Computed values

CuYS2 in P3m1, lattice parameters set to YCuSe2 values; HSE06 (remark: without LO-TO splitting); highest zone-center phonon: 281 cm⁻¹
ErRbK2I6 in R3; r²SCAN (remark: without LO-TO splitting); highest zone-center phonon: 128 cm⁻¹
RhFeBaP2 in I-4m2; AM05 (remark: without LO-TO splitting); highest zone-center phonon: 407 cm⁻¹
fluorine (F) in Cmce, at 1 GPa; HSE06+D3 (remark: without LO-TO splitting); highest zone-center phonon: 1096 cm⁻¹
ZnCuMgSr in R3m; MACE-MPA-0 (machine-learned potential) (remark: without LO-TO splitting); highest zone-center phonon: 259 cm⁻¹
SnAu2BaTe4 in I222; GGA-PBEsol (remark: without LO-TO splitting); highest zone-center phonon: 178 cm⁻¹
Ga2Ru3Ta in P4/mmm; GGA-PBEsol (remark: without LO-TO splitting); highest zone-center phonon: 256 cm⁻¹
SrIn2Cl2Br2 in C2/m; rVV10 (remark: without LO-TO splitting); highest zone-center phonon: 202 cm⁻¹
TiTa2N3 in P-62c; PET-OMat-S (machine-learned potential) (remark: without LO-TO splitting); highest zone-center phonon: 690 cm⁻¹
Co2TaB2 in I4/mmm, -1.5% (110) biaxial strain; r²SCAN (remark: without LO-TO splitting); highest zone-center phonon: 715 cm⁻¹
SnPbSe2 in P4/mmm, +0.8% (001) biaxial strain; GGA-PBEsol (remark: without LO-TO splitting); highest zone-center phonon: 103 cm⁻¹
TaVNbRu in P4mm, on the lattice of TaVMoRu; HSEsol (remark: without LO-TO splitting); highest zone-center phonon: 321 cm⁻¹
TiHf3CN2 in I4mm; GGA-PBEsol (remark: without LO-TO splitting); highest zone-center phonon: 647 cm⁻¹
CrTaF6 in Fm-3m; GGA-PBEsol (remark: without LO-TO splitting); highest zone-center phonon: 521 cm⁻¹
Os3As2 in P-3m1; HSE06 (remark: without LO-TO splitting); highest zone-center phonon: 289 cm⁻¹
LaAuSO2 in P21; HSE12 (remark: without LO-TO splitting); highest zone-center phonon: 638 cm⁻¹
CsCO3 in R-3c; LDA (remark: without LO-TO splitting); highest zone-center phonon: 1474 cm⁻¹
NiPt2Fe in P4/mmm; HSE06 (remark: without LO-TO splitting); highest zone-center phonon: 246 cm⁻¹
Al2Mg3O6 in R3m; r²SCAN (remark: without LO-TO splitting); highest zone-center phonon: 764 cm⁻¹
ordered InAs0.8Sb0.2 in R3m; r²SCAN (remark: without LO-TO splitting); highest zone-center phonon: 223 cm⁻¹
Ga4AlSb5 in Imm2; PET-OMAD-S (machine-learned potential) (remark: without LO-TO splitting); highest zone-center phonon: 314 cm⁻¹
PbSnRh10 in C2/m, +2% axial strain along [100] at fixed cross-section; r²SCAN (remark: without LO-TO splitting); highest zone-center phonon: 211 cm⁻¹
Cd3PbSeTe3 in Pmm2; r²SCAN (remark: without LO-TO splitting); highest zone-center phonon: 162 cm⁻¹
Tl2PdBr6 in Fm-3m; r²SCAN (remark: without LO-TO splitting); highest zone-center phonon: 257 cm⁻¹
CuCOBr in Pmn21; PET-OMAD-S+D3(BJ) (machine-learned potential) (remark: without LO-TO splitting); highest zone-center phonon: 2097 cm⁻¹
RuNiRh in I4mm; SevenNet-0 (machine-learned potential) (remark: without LO-TO splitting); highest zone-center phonon: 240 cm⁻¹
NaCl-type indium monotelluride, uniaxial [111] strain of -1%; GGA-PBEsol (remark: without LO-TO splitting); highest zone-center phonon: 90 cm⁻¹
NbIr3 in Pm-3m, +3% uniaxial strain along [111], other dimensions held; HSE06 (remark: without LO-TO splitting); highest zone-center phonon: 185 cm⁻¹
Ga2LuN3 in Imm2, lattice parameters set to LuAl2N3 values; GGA-PBEsol (remark: without LO-TO splitting); highest zone-center phonon: 684 cm⁻¹
ordered Hg0.5Mg0.5S0.75Se0.25 in Pmm2; r²SCAN (remark: without LO-TO splitting); highest zone-center phonon: 360 cm⁻¹
Cd6Ni3RhCo2 in Immm; SevenNet-l3i5 (machine-learned potential) (remark: without LO-TO splitting); highest zone-center phonon: 201 cm⁻¹
RuTi3 in Immm; HSE06 (remark: without LO-TO splitting); highest zone-center phonon: 288 cm⁻¹